First-principles data

[PBEsol] (010)-oriented Sr3Al2Sn4 surface [C2/m], 6.8 Å thick layer: work function Φ = 3.45 eV
[PBEsol] (010)-oriented WMoSiGe3 surface [Cm], 4.9 Å thick layer: work function Φ = 4.74 eV
[r²SCAN+rVV10] ScZrRuCo [F-43m], (110) surface, 6.7 Å film: work function Φ = 4.29 eV
[HSE06] (100)-oriented GeSiCSn surface [Pmm2], 12.6 Å thick layer: work function Φ = 4.72 eV
[AM05] Li2NiO2, thin (0001)-oriented layer, ca. 10 Å thick, outermost lithium exchanged for sodium: work function Φ = 1.94 eV
[HSE06] (10-10)-oriented Cu5Si surface [P-62m], 7.6 Å thick layer: work function Φ = 4.27 eV
[PBEsol] La3RhSe2, thin (001)-oriented layer, slab thickness of about 9 Å, indexed in the ordered cell, Se atoms nearest the surface replaced with Te: work function Φ = 3.61 eV
[r2SCAN] Ta2CrS6 [C2/m], atomically thin sheet, N = 2 layers: work function Φ = 5.34 eV
[BEEF-vdW] (001)-oriented Au3CuIn surface [P21/c], 16.6 Å thick layer: work function Φ = 4.74 eV
[PBEsol] (110)-oriented La5YAg4 surface [P4/mmm], 5.3 Å thick layer: work function Φ = 2.84 eV
[r²SCAN+rVV10] (100)-oriented Sr3Au2In7 surface [C2/m], 5.0 Å thick layer: work function Φ = 3.57 eV
[r2SCAN] (010)-oriented Zr2TiRuN4 surface [P21/m], 6.4 Å thick layer: work function Φ = 3.25 eV